Computed values

Formula; Symmetry; System; Functional; Result
La2Pd3TiSn4; C222; bismuth incorporated on the tin sublattice (site 2 of 3), 1 out of 12; r2SCAN; substitution energy E_sub 0.62 eV
Ag2Cu7; P-31m; neutral vacancy on the copper sublattice (next to 6 Ag and 6 Cu), calculated in a cell of 27 atoms; PBEsol; density of electronic states g(E) within roughly 0.4 eV on either side of the Fermi level 0.283 states/eV per atom